barium gold indium germanide (BaAuIn2Ge) (space group I4mm, No. 107), (100) face, thickness t = 4.7 Å | LDA | specific surface energy 0.8 J/m2